Computed values

## bixbyite Y2O3, V_O–V_O pair, charge -1, spin 1/2, about C2 symmetry, nucleus: Y with 5 O at 2.28 to 2.31 Å, 3.96 Å from the atom with the most spin, mean of 2 alike
r2SCAN on HSE06 geometries results
remark: hardly checked against measurements for such a metal; the orbital term is left out, and may be large; the isotropic part lacks core polarization
isotropic hyperfine constant a of yttrium-89: -38.9 MHz
anisotropic ⁸⁹Y hyperfine parameter b (A∥ = a + 2b): -2.30 MHz